When a surface Ta atom (bonded to 5 N, and to Cl and Ti of the adsorbate; 0.5 Å below the adsorbate-free surface's top heavy atom; one of 2 alike) beside intact adsorbed TiCl4 on clean (100) facet of the cubic polymorph of TaN (distorted structure) (adsorbed at a surface density of 0.65 × 10¹⁴ per cm²) is calculated with r²SCAN ΔSCF on r²SCAN+rVV10 geometries (remark: its lab check passed, but had no case like this; the thin slab distorts; the surface is metastable, as it has a lower form; the slab is probably too thin, so it may be 0.4 eV off), the Ta 4f7/2 binding energy shift relative to the substrate peak is -0.15 eV, the initial-state contribution to the Ta 4f7/2 core-level shift relative to the substrate peak is -0.27 eV and the Ta 4f7/2 final-state shift vs. the substrate line is 0.12 eV.